Bi₃SbO₄F₄ (No. 8) by rVV10 -> bulk modulus B 45 GPa
LaAg₄Zn (No. 65) by HSE06 -> bulk modulus B 74 GPa
Cu₂HgPbSe₂Te₂ (No. 42) by PET-OMAD-S (machine-learned potential) -> bulk modulus B 50 GPa
In₂Al₃P₄Sb (No. 160) by PBEsol -> bulk modulus B 70 GPa
ZnAl₂Se₃S (No. 8) by PET-OMat-S (machine-learned potential) -> bulk modulus B 46 GPa
BeSnP2 (I-42d) by r²SCAN -> bulk modulus B 79 GPa
AgAuSn (No. 216) by SevenNet-0 (machine-learned potential) -> bulk modulus B 67 GPa
ZnFeP2O7 (P1) by SevenNet-l3i5 (machine-learned potential) -> bulk modulus B 69 GPa